the gas-phase reaction Al(CH3CH(CH3)O)(CH3)2 + SiH3OH → Al(CH3CH(CH3)O)(OSiH3)(CH3) + CH4, second reactant: a molecular model of a lone silanol, in its smallest model; surface modeled: silica / ωB97X-D3(BJ) / distance between the Al and C atoms of the reacting bond in the first reactant 1.95 Å / Al-C Mayer BO (reacting bond, reactant 1) 1.08 / atomic charge of Al in the first reactant from Hirshfeld population analysis 0.61 e / bond distance d(H–O) (reactant 2, reacting bond) 0.96 Å / Mayer bond order of the second reactant's reacting hydrogen–oxygen bond 0.94
gaseous AlMe(OiPr), name: isopropoxo(methyl)aluminium / ωB97X-D3(BJ) / center–ligand internuclear distance R(Al–C) 1.964 Å / Al–O distance 1.698 Å / angle between the Al–C and Al–O bonds 115 degrees
intermediate of the gas-phase ligand exchange IrCp(CO)2 + AlH3 → IrH(CO)2 + AlH2Cp, singlet, with both the old and the new bonds / ωB97X-D3(BJ) / d(Al–C) for the bond formed by the reaction 2.13 Å / Mayer bond order of the Al–C bond formed in the reaction 0.82
the gas-phase reaction Al(CH3)3 + cyclo[NHSiH2NHSiH2] → Al(NHSiH2NHSiH2CH3)(CH3)2, second reactant: a molecular model of a silazane ring of two Si; surface modeled: silicon nitride / ωB97X-D3(BJ) (remark: the new group bends back onto the metal, which a surface may not allow) / Al–C distance in the product (broken bond) 3.86 Å / Mayer bond order (MBO) of the cleaved Al–C bond in the product 0.00 / interatomic distance R(Al-N) of the newly created bond in the product 1.86 Å / Mayer bond order of the product's new aluminum–nitrogen bond 0.85 / interatomic distance R(Si-C) of the newly created bond in the product 1.86 Å / Mayer bond order of the product's new silicon–carbon bond 1.14